Calculated properties

H-capped Si(110) (one H per top Si) after extra H uptake of 9.6 per nm², recoil ejection of SiH3 from the surface, SiH₃ group with 1 Si–Si back-bond and its Si at 2.44 Å below the outermost atom, launched as a whole with 8.292 eV along the outward normal, 1.25 nm² surface cell, T = 0 K, single trajectory
functional: r2SCAN molecular dynamics
restoring force on SiH₃ at 7.39 fs: 1.46 eV/Å
restoring force on SiH₃ at 14.99 fs: 1.16 eV/Å
restoring force on SiH₃ at 22.61 fs: 0.38 eV/Å
restoring force on SiH₃ at 29.8 fs: 0.17 eV/Å
restoring force on SiH₃ at 37.55 fs: 0.30 eV/Å
restoring force on SiH₃ at 45.65 fs: 0.67 eV/Å